Calculated properties

crystal	space group	case	method	result	expt.
In2GaP3	I-4m2, No. 119	-	PBEsol	stiffness matrix element C13 55.22 GPa; stiffness matrix element C33 105.9 GPa; stiffness matrix element C44 48.12 GPa; ν_H 0.279; empirically estimated Vickers hardness 5.595 GPa; polycrystalline longitudinal sound velocity 5.121 km/s	-
B32 lithium aluminide	-	uniaxial strain ε = +1.5% along [111]	PBEsol	average volume per atom 16.0 Å^3/atom	-
rock-salt HfN	Fm-3m	+1.2% biaxial strain in the (110) plane	PBEsol	calculated bandgap energy 0.00 eV	unstrained HfN (Fm-3m): band gap = 0 eV (a metal, no gap)
GaAl2PAs2	I-4m2, No. 119	-	r2SCAN	calculated minimum direct energy gap 1.838 eV	-